1. V₃AsN [Cmcm]: r²SCAN magnetic moment 0.00 μ_B/atom
2. Ga₄MgS₇ [Pmn2₁]: r²SCAN elastic stiffness C44 10.3 GPa, elastic stiffness C55 19.9 GPa, elastic stiffness C66 20.3 GPa
3. C22H36CuN6O12 [P-1]: r2SCAN+rVV10 average Bader volume of N 11.9 Å3, average Bader volume of H 5.1 Å3, average Bader volume of Cu 10.1 Å3, average Bader volume of C 7.5 Å3, average Bader volume of O 16.8 Å3
4. Pd₂RhY₆ [P2₁/c]: r²SCAN closest Y–Rh contact distance 2.69 angstrom, closest Y–Pd contact distance 2.86 angstrom
5. CrMgSF₅ [P1̄]: HSE calculated electronic band gap 2.04 eV
6. GaTiRh₂ [Fm3̄m]: r²SCAN rhodium 4d occupation number per atom 8.3, normalized first moment of the occupied Rh 4d projected density of states about EF -3.56 eV, titanium 3d occupation number per atom 2.7, normalized first moment of the occupied Ti 3d projected density of states about EF -3.25 eV, gallium 4s occupation number per atom 1.2, normalized first moment of the occupied Ga 4s projected density of states about EF -8.04 eV
7. Gd₃O₄Cl [Cmcm]: r²SCAN Néel transition temperature 6.0 K, MFA critical temperature Tc 14 K, Curie-Weiss temperature θCW -25 K
8. CaLaB5O10 [P21/c]: r²SCAN formation energy -2.97 eV/atom
9. Al₄Au₈Sr [I4/mmm]: r²SCAN shear elastic modulus 21.2 GPa, modulus of elasticity 59.8 GPa, Poisson's ratio ν 0.41, calculated density 12.6 g/cm³, hydrostatic bulk modulus 110 GPa, universal anisotropic index 3.7
10. IrScGe [P4/nmm]: r²SCAN magnitude of CQ(Ge) 26.2 MHz, highest ν_NQR(Ge) 4.37 MHz
11. MnNaAsO₄ [Pnma]: r2SCAN+U average Bader volume of Na 8.2 Å3, average Bader volume of Mn 10.8 Å3, average Bader volume of As 7.8 Å3, average Bader volume of O 15.7 Å3
12. Y2AuSi2 [P4/mbm]: r²SCAN average Bader volume of Y 15.6 Å3, average Bader volume of Au 27.6 Å3, average Bader volume of Si 21.4 Å3